Q: What does DFT-HSE06 give for Ti3InS6 (R-3)?
A: The electronic DOS in a window of about ±0.2 eV centered on the Fermi energy is 0.335 states/eV per atom.

Task: estimate the DFT-PBEsol result for Au2BaCa2 (I4/mmm, no. 139).
Answer: electronic DOS in a window of about ±0.2 eV centered on the Fermi energy 0.620 states/eV per atom, Hill-averaged shear modulus GH 9.97 GPa, polycrystalline Young's modulus (Hill) 27.52 GPa, second-order elastic constant C11 50.92 GPa, second-order elastic constant C12 29.42 GPa and second-order elastic constant C13 30.11 GPa

Q: What does DFT-PBEsol give for Hf3Mn2Pd (P4/mmm)?
A: The electronic DOS in a window of about ±0.2 eV centered on the Fermi energy is 0.543 states/eV per atom, the Hill-averaged shear modulus GH is 66.02 GPa, the polycrystalline Young's modulus (Hill) is 176.0 GPa, the second-order elastic constant C11 is 314.3 GPa, the second-order elastic constant C12 is 100.2 GPa and the second-order elastic constant C13 is 115.5 GPa.

Task: estimate the DFT-HSE06 result for the (111) surface plane of BCa2Rh6 (Fm-3m, no. 225) (9.3 Å film).
Answer: electronic DOS in a window of about ±0.2 eV centered on the Fermi energy 0.474 states/eV per atom

Task: estimate the DFT-PBEsol result for the (110) surface plane of Fe5NiPdPt3 (P4mm, no. 99) (5.6 Å film).
Answer: electronic DOS in a window of about ±0.2 eV centered on the Fermi energy 0.952 states/eV per atom, spin polarization near the Fermi level -58.63 % and maximum local spin moment 3.178 μB

Task: estimate the DFT-HSE06 result for the (110) surface of La4YIn5 (P4/mmm) (8.1 Å film) (remark: doubtful: the cell's symmetry or starting geometry may have kept it from a lower structure).
Answer: electronic DOS in a window of about ±0.2 eV centered on the Fermi energy 0.989 states/eV per atom

Q: What does BEEF-vdW give for the (010) surface plane of La6S2SbTe3 (C2/m, no. 12) (13.0 Å film)?
A: The electronic DOS in a window of about ±0.2 eV centered on the Fermi energy is 0.794 states/eV per atom.

Task: estimate the DFT-HSE06 result for MgPt2Ta (P4/mmm, no. 123).
Answer: electronic DOS in a window of about ±0.2 eV centered on the Fermi energy 0.299 states/eV per atom and average Fermi velocity 7.748 10⁵ m/s